First-principles data

* TaWN2 (P-6m2), -3.6% biaxial strain in the (0001) plane, other dimensions held: GGA-PBEsol DOS within ~0.2 eV of E_F 0.352 states/eV per atom, avg. Fermi velocity v_F 6.438 10⁵ m/s, E_strain 82.48 meV atom⁻¹, average in-plane stress (tensile positive) -38.42 GPa
* C32H34N2O2Se2 (P-1): r2SCAN+rVV10 formation energy -0.1 eV per atom